Simulation summary

PBE0-D3(BJ) run on gas-phase reaction AlMe3(C2H4) → AlMe3 + C2H4 (remark: a ligand is only loosely held) finished: Al-C distance to the leaving ligand in the reactant = 2.636 Å, total Wiberg-Mayer bond order to the leaving ligand = 0.24, Bader charge on the leaving ligand in the reactant = 0.01 e, electronic dissociation energy to unrelaxed fragments = 51 kJ/mol
PBE0-D3(BJ) run on the gas-phase reaction AlPhCl2 → AlCl2 + Ph finished: Al-C distance to the leaving ligand in the reactant = 1.918 Å, total Wiberg-Mayer bond order to the leaving ligand = 0.82, relaxed force constant of the bond that breaks = 267 N/m, Bader charge on the leaving ligand in the reactant = -0.71 e, electronic dissociation energy to unrelaxed fragments = 399 kJ/mol